compound; case; method; remark; result
a-In–Ga–Zn–O with cation ratio In:Ga:Zn = 2:1:2; "H atom (of a hydroxyl; nearest O at 1.003 and 1.61 Å; its O has In at 2.10 Å (which has 6 O), Zn at 2.15 Å (5 O), In at 2.38 Å (5 O)) at an O vacancy holding two H (charge +2; as one H on metal and a hydroxyl; the missing O was bonded to 2 In and 2 Zn; nearest metals In at 2.2 Å, In at 2.6 Å, Zn at 2.7 Å, Zn at 3.0 Å and In at 3.8 Å)"; HSE06 on r²SCAN geometries; "such values missed their lab check, which had only other elements; a learned potential made the glass; the structure isn't a minimum in HSE06"; "²H quadrupole coupling C_Q (eQV_zz/h) 0.183 MHz; quadrupole asymmetry parameter η 0.01"
Mo(110) with 3.6×10¹⁴ cm⁻² O adsorbed on the terrace; etch step *MoO + *O → MoO2(g) (the Mo is an adatom, and takes O from the terrace), simulation cell with a 1.12 nm² cross-section parallel to the surface; RPBE//r²SCAN+rVV10; not checked against measurements; ΔE_rxn before desorption of the products -0.12 eV
fragmentation of a C6 chain adsorbed on Al-terminated Al3Ti(110) into 2 surface-bound CCC species; chain-C6: a chain of bare carbon atoms; r²SCAN+rVV10//rev-vdW-DF2; "the same calculation in rev-vdW-DF2 missed its lab check; the surface itself rearranges"; forward barrier Ea,fwd, referenced to the adsorbed reactant 0.30 eV
H atom transfer from adsorbed CH3NH to the Si-terminated (112) surface of tetragonal WSi2, leaving CH2NH*; -; harmonic transition-state theory on rev-vdW-DF2; this method missed its lab check on barriers; "log10(k1/s⁻¹), forward step, T = 200 °C 0.0; log10(k1/s⁻¹), forward step, T = 300 °C 2.0; log10(k1/s⁻¹), forward step, T = 400 °C 3.5; common logarithm of the rate constant of the back reaction in s⁻¹ per site, at 300 °C and unit coverages 4.5"